First-principles data

We ran DFT (r2SCAN) on a F_{Te} center in zinc-blende cadmium telluride (charge +1, C2v symmetry, atom: the defect's F, with 2 Cd as neighbours) and found that its angle between two F–Cd bonds at the central fluorine atom is 137 °.